Formula	Space group	System	Theory	Remark	Result	experimental value
zinc-blende SiGe	F-43m	-	DFT-PBEsol	doubtful	ΔE_mix vs. Fd-3m Ge and Fd-3m Si 25.28 meV/atom	-
Co (cobalt metal)	Fm-3m, No. 225	(001)-oriented surface, 14.1 Å film	DFT-PBE	-	mean distance to the closest neighbouring atom 2.464 Å; slab thickness between the outermost nuclei 12.22 Å; closest atom–atom distance 2.440 Å	-
alumotantite (aluminium tantalate)	-	(010)-oriented surface, 11.3 Å film	MACE-MPA-0 (machine-learned potential)	-	surface energy γ 1.0 J/m2	-
Pb₂HfZrO₆ (lead hafnium zirconium oxide)	R3m, No. 160	neutral lead vacancy (site 2 of 2), 30-atom cell, from the pure elements	DFT-PBE	-	formation enthalpy 4.6 eV	-
InGaSb₂ (indium gallium antimonide)	P3m1, No. 156	-	DFT-PBEsol	-	mean atomic volume 31 Å³/atom	-
MnFe₂O₄ (Mn ferrite)	I4₁/amd, No. 141	substitutional tin on the iron site, 1 in 8	DFT-PBE	doubtful	unit-cell edge length c 8.493 Å; average bond length at the dopant site (6 nearest neighbors) 2.096 Å; change in average atomic volume 2.864 %	-
Mg₁₀ZnCdO₁₂ (magnesium zinc cadmium oxide)	P-1, No. 2	-	DFT-PBE	-	me* 0.32 m_0	-
C14 Mg₂Y	-	-	DFT-PBEsol	-	density of states N(E) averaged over approximately EF ± 0.4 eV 1.097 states/eV per atom	-
In₂PSb	R3m, No. 160	-	SevenNet-0 (machine-learned potential)	-	enthalpy of formation -0.1 eV per atom	-
NbW₃S₈ (niobium tungsten sulfide)	Pmm2, No. 25	-	r2SCAN+D3(BJ)	-	unit-cell parameter a 3.210 Å; unit-cell parameter b 12.25 Å; unit-cell edge length c 5.567 Å	-
Cu₃Zn intermetallic	Pmmm, No. 47	-	MACE-MPA-0 (machine-learned potential)	-	enthalpy of formation -0.1 eV per atom	Cu3Zn (phase not stated): formation enthalpy -30.1 kJ/mol (298 K)
Sc₂BiAlO₆ (scandium bismuth aluminum oxide)	R-3, No. 148	-	DFT-PBE	-	me* 1.67 m_0	-
SnSi₄C₅	P3m1, No. 156	neutral silicon vacancy (site 3 of 4), 30-atom cell	PBEsol+D3	doubtful: the moment doesn't fit the electron count, so bands are partly filled on this k-mesh	total spin moment per cell 1.508 μB; largest local spin magnetic moment μ_spin 0.614 μB	-
Zn2AsI	P3m1	-	DFT-PBE	-	directionally averaged hole effective mass (harmonic mean) 0.151 m_0	-
PbSnSeTe	R3m, No. 160	(11-20)-oriented surface, 4.4 Å film	DFT (LDA)	-	VBM depth below vacuum 4.9 eV	-
wurtzite CdTe	P63mc	(11-20) surface, 11.5 Å film	HSE06@PBE	-	EA 3.5 eV	CdTe (F-43m): electron affinity 4.28 eV (p-type)
FeB-type YPt	-	(010)-oriented surface, 9.0 Å film	DFT-PBEsol	-	density of states N(E) averaged over approximately EF ± 0.2 eV 0.602 states/eV per atom	-
Ti2BC	P21/m	(100) surface, 8.7 Å film	rev-vdW-DF2	doubtful: it includes the strain energy of another functional's geometry	surface energy γ 2.0 J/m2	-
TaTi₃Si₄ (tantalum titanium silicide)	Pmmm, No. 47	substitutional tin on the silicon site (site 2 of 2), 6.25% Sn	DFT-r2SCAN	-	unit-cell parameter a 3.603 Å; unit-cell parameter b 4.429 Å; unit-cell edge length c 7.591 Å; average bond length at the dopant site (12 nearest neighbors) 2.887 Å; change in average atomic volume 2.390 %	-
Mg₅CdSe₄S₂	Cm, No. 8	-	DFT-r2SCAN	-	directionally averaged hole effective mass (harmonic mean) 0.634 m_0; energy relative to the composition-weighted average of Cd₃Se₂S and Mg₃Se₂S in their Cmc21 forms 3.985 meV/atom	-
InAl4P3As2	Imm2	(100) surface, 4.0 Å film	DFT-r2SCAN	-	VBM depth below vacuum 5.8 eV	-
NaLaTi₂O₆ (sodium lanthanum titanate)	I-42m, No. 121	(100)-oriented surface, 5.5 Å film	PBEsol+U	-	calculated energy gap 3.3 eV	-
In₅PAs₄	I-4, No. 82	(100)-oriented surface, 9.6 Å film	DFT-PBEsol	-	surface energy γ 0.8 J/m2	-
CoNiSi₄ (cobalt nickel silicide)	P4/mmm, No. 123	substitutional copper on the nickel site, 1 in 4	DFT-PBE	-	unit-cell parameter a 3.824 Å; unit-cell edge length c 5.397 Å; average bond length at the dopant site (8 nearest neighbors) 2.399 Å; change in average atomic volume 1.217 %	-
NiCuAl₃ intermetallic	P-3m1, No. 164	(11-20)-oriented surface, 6.1 Å film	DFT (LDA)	doubtful	density of states N(E) averaged over approximately EF ± 0.2 eV 0.465 states/eV per atom	-
ZrGeO₄ (zirconium orthogermanate)	Cmmm, No. 65	-	DFT (LDA)	-	unit-cell parameter a 6.492 Å; unit-cell parameter b 6.627 Å; unit-cell edge length c 3.041 Å; ρ 5.784 g/cm³; mean distance to the closest neighbouring atom 1.927 Å; Ge–neighbour distance averaged over the 6 closest atoms 1.922 Å	-
NbN (niobium mononitride)	-	(10-10) slab, about 10 Å thick, with Ta for the outermost Nb	DFT-r2SCAN	-	density of states N(E) averaged over approximately EF ± 0.2 eV 0.417 states/eV per atom	-
RuP	-	(100) film, about 8 Å thick, with As for the outermost P	DFT-PBEsol	-	density of states N(E) averaged over approximately EF ± 0.2 eV 0.798 states/eV per atom	-
CrF₃ (chromium trifluoride)	R-3c, No. 167	-	DFT (LDA)	-	total magnetic moment per atom 0.8 μ_B/atom	-
BiCuSeO	P4/nmm	(100) surface, 7.9 Å film	DFT-PBE	-	surface energy γ 0.3 J/m2	-
2H-tungsten telluride	-	-	LDA (VWN)	-	calculated maximum bandgap in the neighbourhood of the Fermi energy 0.765 eV; calculated gap between the highest occupied and lowest unoccupied levels 0.765 eV	WTe2 (1T', 6-layer polytype): band gap 0.06 eV (quantum spin Hall monolayer on bilayer graphene/6H-SiC, ARPES)
Mo3NbS4Se4	P3m1	-	PBE+D3(BJ)	-	density of states N(E) averaged over approximately EF ± 0.4 eV 0.213 states/eV per atom	-